Calculated properties

compound, symmetry, theory, result
LiSrCoF6, No. 14, r2SCAN+U, average QTAIM charge of Li 0.92 e; average QTAIM charge of Sr 1.75 e; average QTAIM charge of Co 1.99 e; average QTAIM charge of F -0.78 e
Mg8Zn2Sn, C2/m, r2SCAN, average QTAIM charge of Mg 1.30 e; average QTAIM charge of Zn -3.64 e; average QTAIM charge of Sn -3.15 e
CuMn7(PO4)12, No. 1, r2SCAN+U, average QTAIM charge of Cu 1.60 e; average QTAIM charge of Mn 2.17 e; average QTAIM charge of P 3.90 e; average QTAIM charge of O -1.32 e
Li6TlIrO6, R-3m, r2SCAN, average QTAIM charge of Li 0.88 e; average QTAIM charge of Tl 0.63 e; average QTAIM charge of Ir 1.99 e; average QTAIM charge of O -1.32 e
NdSe2, No. 129, r2SCAN, average QTAIM charge of Nd 1.87 e; average QTAIM charge of Se -0.94 e
C30H32N6O2, No. 2, r2SCAN+rVV10, average QTAIM charge of C 0.14 e; average QTAIM charge of H 0.04 e; average QTAIM charge of O -1.17 e; average QTAIM charge of N -0.55 e
SmSI, No. 166, r2SCAN+rVV10, average QTAIM charge of Sm 1.94 e; average QTAIM charge of S -1.27 e; average QTAIM charge of I -0.67 e
LaAuO2, R-3m, r2SCAN, average QTAIM charge of La 2.16 e; average QTAIM charge of Au 0.30 e; average QTAIM charge of O -1.23 e
Ba3Al10GeO20, No. 12, r2SCAN, average QTAIM charge of Ba 1.64 e; average QTAIM charge of Al 2.57 e; average QTAIM charge of Ge 2.55 e; average QTAIM charge of O -1.66 e
CaYAuZn, No. 216, r2SCAN, average QTAIM charge of Ca 1.34 e; average QTAIM charge of Y 1.61 e; average QTAIM charge of Au -1.91 e; average QTAIM charge of Zn -1.04 e
KCu2Cl4, No. 70, r2SCAN+U+rVV10, average QTAIM charge of K 0.86 e; average QTAIM charge of Cu 0.82 e; average QTAIM charge of Cl -0.63 e
C2H6O2S, No. 63, r2SCAN+rVV10, average QTAIM charge of C -0.23 e; average QTAIM charge of H 0.11 e; average QTAIM charge of O -1.40 e; average QTAIM charge of S 2.59 e
Ba5SrZn4, P4/mmm, r2SCAN, average QTAIM charge of Ba 0.96 e; average QTAIM charge of Sr -0.17 e; average QTAIM charge of Zn -1.16 e
BaCuIn2, No. 63, r2SCAN, average QTAIM charge of Ba 1.21 e; average QTAIM charge of Cu -0.51 e; average QTAIM charge of In -0.35 e
In5Bi2, C2/m, r2SCAN+rVV10, average QTAIM charge of In 0.11 e; average QTAIM charge of Bi -0.28 e
Mg2Ag2Zn3, No. 12, r2SCAN, average QTAIM charge of Mg 1.55 e; average QTAIM charge of Ag -1.11 e; average QTAIM charge of Zn -0.30 e
Tc5Si3, I4/mcm, r2SCAN, average QTAIM charge of Tc -0.11 e; average QTAIM charge of Si 0.18 e
CaPtCd, No. 62, r2SCAN, average QTAIM charge of Ca 1.40 e; average QTAIM charge of Pt -1.50 e; average QTAIM charge of Cd 0.09 e
Mg2SeS, No. 122, r2SCAN, average QTAIM charge of Mg 1.66 e; average QTAIM charge of Se -1.64 e; average QTAIM charge of S -1.69 e
Rb2Zn2SbAs, No. 187, r2SCAN+rVV10, average QTAIM charge of Rb 0.75 e; average QTAIM charge of Zn 0.26 e; average QTAIM charge of Sb -0.89 e; average QTAIM charge of As -1.12 e
Ni2RhB, No. 63, r2SCAN, average QTAIM charge of Ni 0.13 e; average QTAIM charge of Rh -0.18 e; average QTAIM charge of B -0.08 e
C11H14N2O2, No. 15, r2SCAN+rVV10, average QTAIM charge of C 0.36 e; average QTAIM charge of H 0.07 e; average QTAIM charge of O -1.20 e; average QTAIM charge of N -1.34 e
ScTeS, No. 63, r2SCAN+rVV10, average QTAIM charge of Sc 1.77 e; average QTAIM charge of Te -0.44 e; average QTAIM charge of S -1.33 e
K3PdIn3O8, No. 166, r2SCAN, average QTAIM charge of K 0.84 e; average QTAIM charge of Pd 1.42 e; average QTAIM charge of In 1.89 e; average QTAIM charge of O -1.20 e